compound	space group	case	theory	remark	result
Pd-Ni compound Pd₅Ni₇	C2/m	(100) facet, slab thickness = 5.8 Å	DFT-PBEsol	-	average DOS within approximately ±0.2 eV of the Fermi level 1.728 states/eV per atom; spin polarization near the Fermi level -77.32 %; maximum spin magnetic moment on a single atom 0.942 Bohr magnetons
ordered Cd₀.₂Hg₀.₄Zn₀.₄Te	R3m	-	mBEEF	doubtful: it includes the strain energy of another functional's geometry	formation energy per atom -0.40 eV/atom
niobium gallium selenide (NbGa₅Se₉)	P1	near configuration	r2SCAN+D3(BJ)	-	calculated largest energy gap near the Fermi level 0.794 eV; calculated E_LUMO − E_HOMO 0.794 eV
potassium lithium gallium arsenide (K₂LiGaAs₂)	Cmce	(110) facet, slab thickness = 4.8 Å	DFT-PBEsol	-	conduction band minimum below the vacuum level 2.14 eV
hafnium molybdenum tin selenide (HfMoSn₂Se₈)	-	isolated sheet	DFT-HSE06	-	workfunction 5.74 eV
HfTi3Mo4N4	I4mm	-	DFT-r2SCAN	-	K0 262 GPa
RbTl4AgO2S	P4/mmm	-	MACE-MPA-0 (machine-learned potential)	-	formation energy per atom -0.46 eV/atom
Ba-Al compound Ba₂Al	I4/mmm	substitutional lead impurity at the aluminum site, sublattice concentration 1/9	DFT-HSE06	-	substitution energy E_sub -1.12 eV
InCaClBr₂ (110)	Cmcm	slab thickness = 12.2 Å	HISS	-	calculated minimum vertical band gap 3.983 eV
BiMg₂KRbSb	Imm2	-	WC	-	conduction-band effective mass 0.09 m₀
Sr-Mg-Au-Ga compound SrMg₂AuGa	I4mm	substitutional silver impurity at the magnesium site, sublattice concentration 1/10	DFT-r2SCAN	-	substitution energy E_sub 0.26 eV
ordered V₂Mo₀.₅W₀.₅Ni	Cmmm	-	HSE12	-	calculated bandgap 0.00 eV
double perovskite Sr2AlTaO6	Fm-3m	V substituting for Ta, 1 in 4	DFT-HSE06	doubtful	calculated largest energy gap near the Fermi level 3.108 eV
ordered MgZr₀.₅Ti₀.₅O₃	R3	-	HSE06+BSE	-	electron–hole binding energy of the lowest direct excitonic state 1.025 eV; optical gap (lowest bright exciton) 4.370 eV; BSE refractive index at 589 nm 2.167
zirconium tin selenide (ZrSnSe₄)	Cmc2₁	-	r2SCAN+D3(BJ)	-	cell parameter a 3.810 Å; cell parameter along the b axis 15.36 Å; lattice parameter c 10.87 Å; theoretical density 5.490 g/cm3; average nearest-neighbor distance 2.557 Å; mean layer spacing 7.680 Å
Y-Ir-Pt-Al compound Y₂IrPt₃Al₄	P4̄m2	substitutional lanthanum impurity at the yttrium site, sublattice concentration 1/8	DFT-r2SCAN	-	cell parameter a 4.192 Å; lattice parameter c 10.37 Å; ⟨dNN⟩ (dopant site, 16-fold coordination) 3.296 Å; lattice volume change on a per-atom basis 0.772 %
Sb₄AsTe₇	P3̄m1	-	rVV10	-	average DOS within approximately ±0.4 eV of the Fermi level 0.395 states/eV per atom
Ba-Mg-Ga compound Ba₂Mg₆Ga₃	P31m	neutral magnesium-on-barium antisite defect, 33 atoms per supercell	DFT-HSE06	doubtful: the cell's symmetry or starting geometry may have kept it from a lower structure	average DOS within approximately ±0.4 eV of the Fermi level 0.501 states/eV per atom
B₄P₂AsSb	P4̄m2	substitutional sulfur impurity at the arsenic site, sublattice concentration 1/8	DFT-r2SCAN	-	cell parameter a 3.364 Å; lattice parameter c 9.578 Å; ⟨dNN⟩ (dopant site, 4-fold coordination) 2.033 Å; lattice volume change on a per-atom basis -0.520 %
molybdenum silicide (MoSi)	P4/nmm	-	PBEsol+DMFT	-	maximum long-time d-shell magnetic moment in the paramagnetic phase 0.000 Bohr magnetons; maximum equal-time d-shell moment 1.719 Bohr magnetons
Sc-Ru-Zn compound Sc₂RuZn₂	I4/mmm	-	DFT-r2SCAN	-	formation energy per atom -0.48 eV/atom
Ba-Zn-In-Sn compound Ba₂Zn₃In₄Sn	P4̄m2	neutral zinc-on-indium antisite defect (site 2 of 3), 30 atoms per supercell	optPBE-vdW	-	average DOS within approximately ±0.4 eV of the Fermi level 0.401 states/eV per atom
titanium gallium nitride (Ti₃Ga₂N)	P4₁32	(001) facet, slab thickness = 5.1 Å	DFT-HSE06	-	average DOS within approximately ±0.2 eV of the Fermi level 0.455 states/eV per atom
Pt-Pd-Sn compound PtPdSn₄	P4/mmm	neutral palladium interstitial, 24 atoms per supercell	HISS	-	average DOS within approximately ±0.4 eV of the Fermi level 0.315 states/eV per atom
niobium molybdenum nitride (NbMoN₂)	Pmma	neutral niobium vacancy, relative to the pure elements, supercell of 32 atoms	r2SCAN+D3(BJ)	doubtful: it includes the strain energy of another functional's geometry	defect formation enthalpy ΔHf 2.90 eV
lutetium copper silicide (LuCuSi)	P6₃/mmc	(112̄0) facet, slab thickness = 4.1 Å	r2SCAN+SOC	doubtful: it includes the strain energy of another functional's geometry	surface energy 1.66 J m-2
tantalum niobium carbide (TaNb₅C₃)	R3	neutral niobium vacancy (site 3 of 3), relative to the pure elements, supercell of 36 atoms	DFT-HSE06	doubtful: it includes the strain energy of another functional's geometry	defect formation enthalpy ΔHf 5.78 eV
CuSiP₂	I4̄2d	-	r2SCAN+D3(BJ)	-	volume per atom 17.4 A^3/atom
potassium sodium zinc selenide (KNaZnSe₂)	C2/c	-	DFT-PBEsol	-	calculated bandgap 1.81 eV
CdCN2	R-3m	B substituting for C, 1 in 16	DFT-HSE06	doubtful: it includes the strain energy of another functional's geometry	substitution energy E_sub 0.97 eV
Cs₂AsP₂	C2/m	-	DFT-r2SCAN	doubtful: the cell and its end members may not have kept one structure	ΔH_mix relative to Cs₂As₃ (Fmmm) and Cs₂P₃ (Fmmm) 19.54 meV atom⁻¹
Co-Ag-Cu compound CoAgCu	C2/m	(001) facet, slab thickness = 13.5 Å	DFT-PBEsol	-	surface energy 1.33 J m-2